First-principles data

DFT (r2SCAN) run on zincblende ZnS in No. 216, interstitial platinum diffusion, path: the lowest for long-range travel, charge 0 (remark: not checked against measurements) finished: migration energy E_m at ΔV/V_0 = -1.5% (hydrostatic) = 1.046 eV, migration energy E_m at ΔV/V_0 = +1.5% (hydrostatic) = 1.098 eV, E_m at -2% biaxial (001) in-plane strain, most favourable orientation = 1.182 eV, E_m at +2% biaxial (001) in-plane strain, most favourable orientation = 1.145 eV, activation energy for migration in the most favorable orientation, uniaxially stressed along [110] to -1% strain = 1.070 eV, activation energy for migration in the most favorable orientation, uniaxially stressed along [110] to +1% strain = 1.044 eV
r²SCAN on r²SCAN+rVV10 geometries run on bare Cu(100), N atom (in NH2; bonded to 2 H, and to 2 Cu of the surface; one of 2 alike) of the adsorbed product of the step N2H4 → NH2* + NH2* (N2H4 dissociates at its N-N bond), coverage 0.99 per nm² (remark: the product may have lower forms) finished: ground-state q_Bader(N) = -1.24 e, N Bader charge (core-hole state, incl. hole charge) = -1.22 e, increase in the adsorbate's Bader electron population with the core hole (an overestimate of the charge transfer) = 0.55
DFT (r2SCAN) run on 3C-SiC in No. 216, complex of a nitrogen substitutional on carbon and a vacancy on the silicon sublattice, ground-state structure at each charge state q (remark: the spin is unsure; not checked against measurements) finished: lowest eigenvalue of the elastic dipole tensor in charge state -1, with the Fermi level at the VBM (positive for lattice expansion) = -3.8 eV, middle of the three eigenvalues of the elastic dipole P, charge state q = -1, Fermi level pinned at the VBM, P > 0 for expansion = -3.8 eV, largest elastic dipole eigenvalue at charge -1, Fermi energy at the valence-band maximum (positive if the lattice expands) = 6.4 eV
PBEsol on HSE06 geometries run on α-Al2O3, complex of a chlorine substitutional on oxygen and the oxygen self-interstitial, charge 0, spin 1/2, about C1 symmetry, nucleus: O with 3 Al at 1.84 to 1.95 Å and 1 O at 1.86 Å, part of the defect and with the most spin (remark: this charge is never the stable one) finished: ¹⁷O hyperfine coupling (A_xx + A_yy + A_zz)/3 = -47.5 MHz, axial component of the ¹⁷O hyperfine tensor, (A∥ − A_iso)/2 = -78.6 MHz, ¹⁷O quadrupolar coupling constant C_Q = -5.36 MHz, N↑ − N↓ in the atom's Voronoi cell = 0.454 electrons
LAK on r²SCAN geometries run on melt-quenched amorphous InGaZnO4 (quench rate 270 K/ps), O atom (bonded to 1 In, 1 Ga and 2 Zn; 3.17 Å from the defect) at interstitial H (charge -1; as a hydroxyl; nearest metals In at 2.4 Å, In at 2.6 Å, Zn at 2.6 Å, Zn at 2.8 Å and Ga at 2.9 Å) (remark: such values missed their lab check; a learned potential made the glass; it may ionize in a larger cell; metals trap two of the electrons, and in HSE06 such forms are almost never as stable as charge +1; includes a lasting rearrangement of the glass) finished: ¹⁷O C_Q = -3.16 MHz
HSE06 ΔSCF run on SiO2/Si(001) interface, O atom (bonded to 2 Si at 1.61 to 1.65 Å with an angle of 153°; 3.5 Å from the defect's centre; 0.4 Å into the amorphous SiO2 from the interface) at a Si dangling bond (backed by three Si) (charge 0; spin moment 1 μB; 0.8 Å into the Si from the interface) in a stack (remark: atoms' shifts narrowly missed their lab check; one small model of the interface; the mean of any spin-split line) finished: defect-induced shift in the O 1s binding energy of the same atom = 0.00 eV
HISS run on near-interface C_O plus F in an a-SiO2/a-InGaZnO4 stack, 1.7 angstroms inside the InGaZnO4 (amorphous) from interface 1 (remark: one site in one model; includes a wider rearrangement of the stack; an unsure charge correction; its depth differs with its charge; not checked against measurements) finished: binding energy of F relative to a free F atom (positive if bound), Fermi level at the VBM of amorphous InGaZnO4 = 0.63 eV, binding energy E_b referenced to an isolated F atom, positive for a bound state, for the Fermi level at the middle of the amorphous InGaZnO4 band gap = 2.41 eV
DFT (r2SCAN) run on an O vacancy with added F near the interface of amorphous HfO2 on amorphous SiO2, 1.5 Å into the amorphous SiO2 from interface 1 (remark: one site in one model; a metastable level in HSE06; the same calculation in HSE06 missed its lab check) finished: +1/0 trap level above the valence band edge of amorphous HfO2 = 4.01 eV
RPBE on rescaled r²SCAN geometries run on cubic Ni3Al in No. 221, N trapped at a vacancy of Al, N neighboring 5 Ni, after a single Ni hop from its own site to one normally held by Al (remark: not checked against measurements; run without spin, though r2SCAN would give the crystal moments) finished: binding energy of interstitial nitrogen to the vacancy excluding ZPE (positive for attraction) = 0.42 eV, E_b(N–vacancy) for interstitial N (positive = bound, incl. r²SCAN ZPE) = 0.42 eV
DFT (PBEsol) run on Cl diffusion along the Σ5 (310)[001] symmetric tilt grain boundary in fcc Rh (remark: the same calculation in r2SCAN missed its lab check; may depend on the cell's width) finished: migration energy of the Cl interstitial or interstitialcy along [001] = 1.25 eV
rev-vdW-DF2 run on clean Ru(0001), band of the skeletal bend at N bonded to two C and two Ru (mixed with the Ru-C stretch of CH2 bonded to N and Ru; one mode per cell) at the reacting site after the step NMe2* → MeN=CH2* + H* (earlier: NMe2 is adsorbed alone), A_cell = 1.0 nm² (remark: not checked against measurements; the product may have lower forms) finished: infrared band strength per cell for out-of-plane polarisation = 0.0 km/mol
DFT (PBEsol) run on hydroxylated m-ZrO2(001) with 7.5 bridging OH/nm², band of the bend of OH bonded to two Zr (the highest in wavenumber of 3 such; 3 modes per cell) at the reacting site before the step O-H* + MoO2Cl2 → O-MoO2Cl* + HCl, A_cell = 1.1 nm² (remark: such values missed their lab check in r2SCAN+rVV10) finished: intensity-weighted mean harmonic frequency = 1042 1/cm
DFT-LDA run on Sc-doped monoclinic HfO2 (P21/c) with Sc on 6.25% of cation sites and charge-compensating vacancies on 1.56% of O sites, in-plane lattice fixed to the polar phase's (111) plane at -1% biaxial strain, most stable orientation of this phase, one Hf30Sc2O63 special quasirandom structure (remark: not checked against measurements; the monoclinic phase is strongly distorted) finished: energy relative to the polar orthorhombic Pca2_1 film = 35.9 meV per formula unit
G0W0@ωB97X-D3(BJ)//ωB97X-D3(BJ) run on gaseous OsO2, name: osmium dioxide (remark: not checked against measurements) finished: electron binding energy of occupied level 7, numbered downward from the highest with degenerate levels taken together = 12.9 eV, electron binding energy of occupied level 8, numbered downward from the highest with degenerate levels taken together = 13.4 eV, electron binding energy of occupied level 9, numbered downward from the highest with degenerate levels taken together = 13.9 eV, electron binding energy of occupied level 10, numbered downward from the highest with degenerate levels taken together = 14.8 eV, electron binding energy of occupied level 11, numbered downward from the highest with degenerate levels taken together = 15.2 eV, electron binding energy of occupied level 12, numbered downward from the highest with degenerate levels taken together = 15.3 eV
a collision-limit estimate on ωB97M(2)//PBE0-D3(BJ) run on gas-phase reaction Rh(C5Me5)(cod) → Rh(cod) + C5Me5, cod: 1,5-cyclooctadiene (remark: not checked against measurements; far from the other functionals) finished: log10 of an upper bound on the high-pressure rate constant in s⁻¹ at 200 °C = -27.7, log10 of an upper bound on the high-pressure rate constant in s⁻¹ at 300 °C = -19.3, log10 of an upper bound on the high-pressure rate constant in s⁻¹ at 400 °C = -13.4
rev-vdW-DF2//r²SCAN+rVV10 run on WCl5 adsorbed on OH/H2O-terminated GaN(0001), 3 OH and 1 H2O per 4 top Ga atoms, coverage 0.95 × 10¹⁴ cm⁻², molecular state (remark: not checked against measurements; the slab has an unscreened polarization field; the surface is metastable, as it has a lower form; at best metastable, as a reacted form is lower in r2SCAN+rVV10; a bond of the surface opens) finished: ΔE_ads (negative means binding) = -1.84 eV
DFT (PBEsol) run on (101)-oriented alpha-cristobalite SiO2 with 4.9 Q3 Si-OH surface sites per nm², band of the O-H stretch of weakly hydrogen-bonded OH bonded to Si (the lower in wavenumber of 2 such; one mode per cell) at the reacting site before the step O-HfI3* + NH3 → O-HfI2(NH2)* + HI (earlier: HfI4 binds at O-H and loses I as HI), A_cell = 1.6 nm² (remark: such values missed their lab check in r2SCAN+rVV10) finished: harmonic frequency = 3420 1/cm
DFT (r2SCAN) run on RuSi in Pm-3m, K migration by the vacancy mechanism, on Ru's site, paired with a vacancy of Ru (remark: not checked against measurements; an upper bound; activation energies built on it missed their lab check) finished: activation energy for migration in three dimensions = 3.21 eV, energy of the highest solute–vacancy exchange transition state above the lowest-energy solute–vacancy pair = 0.09 eV
optB88-vdW//rev-vdW-DF2 run on atomic C adsorbed on Ir(111) precovered with 7.8 CO per nm², 1.03 nm² cell (remark: the same calculation in rev-vdW-DF2 missed its lab check on clean surfaces) finished: ΔE_form (ref. CH4(g) and H2(g)) = 1.90 eV, ΔΔE_ads vs. clean surface (positive = weaker binding) = 0.44 eV
HSE06 ΔSCF on r²SCAN+rVV10 geometries run on hydroxylated MgO(111), with 13.1 bridging OH per nm², O atom (in C5H7O2, which has no bond to the surface; bonded to C; accepting 2 H bonds from O; one of 2 alike) of reacted acetylacetone (enol) (split into C5H7O2 (with no bond to the surface) and H (on O)), coverage 1.09 per nm² (remark: not checked against measurements; other products may be lower) finished: shift in oxygen 1s binding energy from that of oxygen bonded to carbon in acetylacetone vapor = -2.83 eV
PBEsol ΔSCF on r²SCAN+rVV10 geometries run on Si(100)-(2×1):H,OH with one of each on every dimer and all OH along the same edge of the row, P atom (in Cl2P; bonded to 2 Cl, and to Si of the surface) of reacted PCl3 (split into Cl2P (on Si) and Cl (on Si)), surface coverage 0.85 nm⁻² (remark: its lab check passed, but had no case like this; the surface is metastable, as it has a lower form; other products may be lower; less sure, as electrons probably drifted into a level that the hole pulls down) finished: P 2p3/2 binding energy (referenced to the vacuum level of the adsorbate-free surface, calibrated to one measured line) = 135.96 eV
DFT (r2SCAN) run on amorphous InZnO_x (In/Zn = 2/1), O atom (bonded to 4 In; 2.62 Å from the defect) at interstitial H (charge -1; as H on metal; nearest metals In at 1.8 Å, In at 1.9 Å, In at 3.0 Å, In at 3.4 Å and Zn at 3.7 Å) (remark: such values missed their lab check; a learned potential made the glass; usually not the lowest form at this charge; includes a lasting rearrangement of the glass) finished: ¹⁷O C_Q = -1.29 MHz, electric field gradient asymmetry parameter = 0.44
DFT (PBEsol) run on Ca/Hf co-doped SrTiO3 perovskite (6 Ca replacing Sr and 6 Hf replacing Ti per 8 f.u.), one special quasirandom structure, stress-free, space group P1, pseudo-cubic axes ordered a ≤ b ≤ c (remark: not checked against measurements; the perovskite cell's tilts and polarity may come from its cation order) finished: average cation–anion–cation bond angle between linked octahedra = 149.9 deg, largest departure of a unit-cell angle from 90° = 1.3 deg
hybrid DFT (HSE06) run on zircon (ZrSiO4), complex of a lanthanum substitutional on zirconium and interstitial hydrogen, charge -1, spin 1/2, about C1 symmetry, nucleus: H with 1 O at 0.99 Å, part of the defect, 2.61 Å from the atom with the most spin (remark: this charge is never the stable one) finished: isotropic component of the ¹H hyperfine tensor = 8.67 MHz, axial component b of the ¹H hyperfine tensor (with A∥ = a + 2b) = 4.24 MHz, N↑ − N↓ in the atom's Voronoi cell = 0.016 electrons, s contribution to the site's PAW-sphere spin magnetisation = 0.002 electrons